Computed values

Ag self-diffusion along a Σ5 (310)[001] symmetric tilt GB in face-centered cubic Ag by r²SCAN (remark: this method missed its lab check) -> E$_{m}$^vac along [001] for Ag 0.30 eV, E$_{m}$^vac along [1$\bar{3}$0] for Ag 0.40 eV, E$_{m}$^SIA along [001] for Ag 0.18 eV, E$_{m}$^SIA along [1$\bar{3}$0] for Ag 0.40 eV